{"compound": "diamond cubic silicon", "system": "(Ga_Si–Mn_i) defect complex, total magnetization (μB): 5 for q = +1, 4 for q = 0", "method": "HISS", "remark": "such barriers missed their lab check, and real ones can be far lower", "Marcus-theory energy barrier to electron capture, initial charge +1 [eV]": 0.08}